According to HSE06 on r2SCAN geometries, the recoil ejection of Hf from the surface of aminated m-HfO₂(001) with 3.8 NH₂ and 3.8 OH per nm², all in bridging positions (outward normal kick, Hf site with 5 Hf-O and 1 Hf-N bonds to the surface, 2.15 Å down from the uppermost atom, 1.06 nm² surface cell at 0 K) (remark: not checked against measurements) has a single-point removal energy of neutral Hf with no geometry optimization of 23.66 eV.